Computed values

vdW-DF-cx+U gives zirconia (Fm-3m) a Hill-averaged shear modulus GH of 108.8 GPa, a Young's modulus (Voigt–Reuss–Hill average) of 285.3 GPa, an elastic stiffness c11 of 543.9 GPa, an elastic stiffness c12 of 105.3 GPa and an elastic stiffness c44 of 65.27 GPa. Experimentally, it has a Young's modulus of 210 GPa (cubic), a C11 of 410 GPa (cubic, single crystal, Y2O3-stabilised, 4-20 wt% Y2O3), a C12 of 110 GPa (cubic, single crystal, Y2O3-stabilised, 4-20 wt% Y2O3) and a C44 of 60 GPa (cubic, single crystal). Experimentally, ZrO2 (phase not stated) has a shear modulus of 95 GPa (ceramic, 298 K, dense, CaO-stabilised).
SevenNet-0 (machine-learned potential) gives Ga2O3 (R-3) a Hill-averaged shear modulus GH of 70.62 GPa, a Young's modulus (Voigt–Reuss–Hill average) of 184.4 GPa, an elastic stiffness c11 of 322.6 GPa, an elastic stiffness c12 of 148.5 GPa, an elastic stiffness c13 of 75.27 GPa and an elastic stiffness c33 of 225.6 GPa. When Ga2O3 (β, C2/m) is measured, the shear modulus is 88 GPa (Voigt average from measured single-crystal stiffnesses) and the Young's modulus is 261 GPa (single crystal, thin suspended crystal, nanomechanical resonator).
PBEsol gives antiperovskite Sr3PbO (Pm-3m) a Hill-averaged shear modulus GH of 37.82 GPa, a Young's modulus (Voigt–Reuss–Hill average) of 89.56 GPa, an elastic stiffness c11 of 92.90 GPa, an elastic stiffness c12 of 24.45 GPa, an elastic stiffness c44 of 40.42 GPa and a polycrystalline Poisson's ratio ν (Hill average) of 0.184.
revPBE gives 2H-SiGe a Hill-averaged shear modulus GH of 54.30 GPa, a Young's modulus (Voigt–Reuss–Hill average) of 129.9 GPa, an elastic stiffness c11 of 152.1 GPa, an elastic stiffness c12 of 37.09 GPa and an elastic stiffness c13 of 22.86 GPa.
MACE-MPA-0 (machine-learned potential) gives the magnesium copper oxide MgCu4O5 (R3m) a Hill-averaged shear modulus GH of 18.37 GPa, a Young's modulus (Voigt–Reuss–Hill average) of 52.59 GPa, an elastic stiffness c11 of 175.8 GPa, an elastic stiffness c12 of 119.1 GPa, an elastic stiffness c13 of 98.22 GPa and an elastic stiffness c33 of 171.9 GPa.
MACE-MPA-0 (machine-learned potential) predicts that Th2Fe17 (R-3m) has a Hill-averaged shear modulus GH of 52.26 GPa, a Young's modulus (Voigt–Reuss–Hill average) of 137.2 GPa, an elastic stiffness c11 of 183.5 GPa, an elastic stiffness c12 of 94.59 GPa, an elastic stiffness c13 of 84.16 GPa and an elastic stiffness c33 of 208.3 GPa.
PBEsol gives B8 magnesium telluride a Hill-averaged shear modulus GH of 23.37 GPa, a Young's modulus (Voigt–Reuss–Hill average) of 60.72 GPa and an E − EWZ of -18.02 meV atom⁻¹.
PET-OMat-S (machine-learned potential) gives YNbCS (R3m) a Hill-averaged shear modulus GH of 80.67 GPa, a Young's modulus (Voigt–Reuss–Hill average) of 202.8 GPa, an elastic stiffness c11 of 246.1 GPa, an elastic stiffness c12 of 72.93 GPa, an elastic stiffness c13 of 95.30 GPa and an elastic stiffness c33 of 234.6 GPa.
SevenNet-l3i5 (machine-learned potential) predicts that the strontium zirconium niobium oxide Sr2ZrNbO6 (P4/mmm) has a Hill-averaged shear modulus GH of 66.84 GPa, a Young's modulus (Voigt–Reuss–Hill average) of 175.9 GPa, an elastic stiffness c11 of 244.7 GPa, an elastic stiffness c12 of 150.4 GPa, an elastic stiffness c13 of 83.43 GPa and an elastic stiffness c33 of 312.0 GPa.
PET-OMAD-S (machine-learned potential) predicts that InAlBi2 intermetallic (P3m1) (lattice fixed to that of InAlSb2) has a Hill-averaged shear modulus GH of 13.23 GPa, a Young's modulus (Voigt–Reuss–Hill average) of 36.80 GPa, an elastic stiffness c11 of 72.65 GPa, an elastic stiffness c12 of 52.04 GPa, an elastic stiffness c13 of 41.66 GPa and an elastic stiffness c33 of 91.48 GPa.
PET-OMat-S (machine-learned potential) gives the vanadium tantalum titanium carbide V2TaTiC4 (C2/m) a Hill-averaged shear modulus GH of 176.7 GPa, a Young's modulus (Voigt–Reuss–Hill average) of 437.5 GPa, a polycrystalline Poisson's ratio ν (Hill average) of 0.238, a speed of sound (longitudinal, polycrystalline) of 8.035 km s⁻¹, a polycrystalline shear wave velocity of 4.712 km s⁻¹ and a Debye temperature ΘD from the average sound velocity of 724.9 K.
PBEsol gives the indium aluminum antimonide InAl2Sb3 (I-4m2) a Hill-averaged shear modulus GH of 25.83 GPa, a Young's modulus (Voigt–Reuss–Hill average) of 66.12 GPa, an elastic stiffness c11 of 89.77 GPa, an elastic stiffness c12 of 22.71 GPa and an elastic stiffness c13 of 38.18 GPa.
PET-OMAD-S (machine-learned potential) predicts that Al3As2Sb (P3m1) (lattice fixed to that of Ga3As2Sb) has a Hill-averaged shear modulus GH of 32.31 GPa, a Young's modulus (Voigt–Reuss–Hill average) of 82.73 GPa, an elastic stiffness c11 of 109.4 GPa, an elastic stiffness c12 of 40.59 GPa, an elastic stiffness c13 of 35.39 GPa and an elastic stiffness c33 of 123.2 GPa.
EAM (force field) predicts that FeCoNiPb intermetallic (F-43m) has a Hill-averaged shear modulus GH of 4.72 GPa, a Young's modulus (Voigt–Reuss–Hill average) of 13.98 GPa, an elastic stiffness c11 of 127.4 GPa, an elastic stiffness c12 of 126.4 GPa, an elastic stiffness c44 of 13.35 GPa and a polycrystalline Poisson's ratio ν (Hill average) of 0.482.
PET-MAD-S 1.6 (machine-learned potential) predicts that AlB2-type VB2 (P6/mmm) has a Hill-averaged shear modulus GH of 239.6 GPa, a Young's modulus (Voigt–Reuss–Hill average) of 540.5 GPa, an elastic stiffness c11 of 622.0 GPa, an elastic stiffness c12 of 106.0 GPa, an elastic stiffness c13 of 55.69 GPa and an elastic stiffness c33 of 517.4 GPa. In the lab, it shows a Young's modulus of 510 GPa.
MACE-MPA-0 (machine-learned potential) gives MnFe2Ru2Ni7 intermetallic (Pmmm) a Hill-averaged shear modulus GH of 106.4 GPa, a Young's modulus (Voigt–Reuss–Hill average) of 272.5 GPa, a polycrystalline Poisson's ratio ν (Hill average) of 0.280, a speed of sound (longitudinal, polycrystalline) of 6.177 km s⁻¹, a polycrystalline shear wave velocity of 3.413 km s⁻¹ and a Debye temperature ΘD from the average sound velocity of 497.2 K.